O-O dimer formed by self-trapped holes (peroxide, defect charge +2) in a-InGaZnO₄ at a reduced mass density of 4.75 g/cm³, charge +2, as a peroxide ion, with O bonded to In at 2.15 Å, In at 2.52 Å, and O bonded to Ga at 1.96 Å, In at 2.20 Å; DFT (r2SCAN) (remark: a learned potential made the glass; the holes would rather be in the valence band); distance between the two bonded oxygen atoms 1.487 angstrom; harmonic wavenumber of the highest localised defect vibration (host immobilised) 864 1/cm; Bader charge averaged over those O atoms -0.71 e